ωB97M-V//ωB97X-D3(BJ) predicts that the product complex of the gas-phase ligand exchange Ti(CH3)Cl3 + Al(CH3)3 → Ti(CH3)2Cl2 + Al(CH3)2Cl (singlet) (remark: not checked against measurements) has an enthalpy change from the free reactants at 298 K of -75.1 kJ mol⁻¹.

r²SCAN-D4//ωB97X-D3(BJ) predicts that the reactant complex of the gas-phase protolysis Rh(acac)(cod) + N2H4 → Rh(NH2NH)(cod) + Hacac (singlet; Hacac: acetylacetone (enol), acac: acetylacetonate, cod: 1,5-cyclooctadiene) (remark: not checked against measurements) has an enthalpy change from the free reactants at 298 K of -28.9 kJ mol⁻¹.

PW6B95-D3(BJ)//ωB97X-D3(BJ) gives the reactant-side complex (gas-phase ligand exchange, WCl6 + AlH3 → WHCl5 + AlH2Cl) (singlet) (remark: not checked against measurements) an enthalpy change from the free reactants at 298 K of -37.4 kJ mol⁻¹.

PW6B95-D3(BJ)//ωB97X-D3(BJ) predicts that the reactant complex of the gas-phase oxidative addition Ir(MeCp) + CH3OH → IrH(CH3O)(MeCp) (triplet) (remark: not checked against measurements; strong spin-orbit coupling is left out) has an enthalpy change from the free reactants at 298 K of -96.0 kJ mol⁻¹.

r²SCAN-D4//ωB97X-D3(BJ) predicts that the reactant-side complex on the gas-phase pathway from HfI4 + cyclo[NHSiH2NHSiH2] to Hf(NHSiH2NHSiH2I)I3 (singlet; second reactant: a molecular model of a silazane ring of two Si; surface modeled: silicon nitride) (remark: not checked against measurements; a structure keeps a stray imaginary mode) has an enthalpy change from the free reactants at 298 K of -72.6 kJ mol⁻¹.

ωB97M-V//ωB97X-D3(BJ) predicts that the product complex of the gas-phase ligand exchange Al(CH3CH(CH3)O)(CH3)2 + AlCl3 → Al(CH3CH(CH3)O)(CH3)Cl + Al(CH3)Cl2 (singlet) (remark: not checked against measurements) has an enthalpy change from the free reactants at 298 K of -239.7 kJ mol⁻¹.

r²SCAN-D4//ωB97X-D3(BJ) predicts that the reactant-side complex (gas-phase ligand exchange, ScCl3 + SiH2I2 → ScCl2I + SiH2ClI) (singlet) (remark: not checked against measurements) has an enthalpy change from the free reactants at 298 K of -66.4 kJ mol⁻¹.

PBE0-D3(BJ)//ωB97X-D3(BJ) gives an intermediate of the gas-phase oxidative addition Ru(chd)(CO)2 + HCl → RuH(chd)Cl(CO)2 (singlet, with both the old and the new bonds; chd: 1,3-cyclohexadiene) (remark: not checked against measurements) an enthalpy change from the free reactants at 298 K of -33.4 kJ mol⁻¹.

r²SCAN-D4//ωB97X-D3(BJ) predicts that the reactant-side complex (gas-phase ligand exchange, MoO2I2 + Al(CH3)2Cl → MoO2ClI + Al(CH3)2I) (singlet) (remark: not checked against measurements) has an enthalpy change from the free reactants at 298 K of -79.7 kJ mol⁻¹.

PBE0-D3(BJ)//ωB97X-D3(BJ) predicts that the reactant complex of the gas-phase ligand exchange Si(CH3)3(N(CH3)2) + AlH3 → SiH(CH3)3 + AlH2(N(CH3)2) (singlet) (remark: not checked against measurements) has an enthalpy change from the free reactants at 298 K of -126.1 kJ mol⁻¹.

PBE0-D3(BJ)//ωB97X-D3(BJ) gives the product complex of the gas-phase ligand exchange RhCl(CO)2 + Al(N(CH3)2)3 → Rh(N(CH3)2)(CO)2 + Al(N(CH3)2)2Cl (singlet) (remark: not checked against measurements) an enthalpy change from the free reactants at 298 K of -288.7 kJ mol⁻¹.

r²SCAN-D4//ωB97X-D3(BJ) gives the product complex (PC) for the ligand exchange Nb(CH3)3Cl2(g) + AlH3(g) → NbH(CH3)2Cl2(g) + AlH2(CH3)(g) (singlet) (remark: not checked against measurements) an enthalpy change from the free reactants at 298 K of -131.7 kJ mol⁻¹.